DFT results

O<sub>2</sub>Te (space group C2/c) by HSE06 → calculated energy band gap 3.44 eV [measured: O2Te (amorphous): optical gap 3.37 eV]
As<sub>2</sub>CsGaLiNa (space group Pbcm) by HSE06+D3 → calculated energy band gap 1.61 eV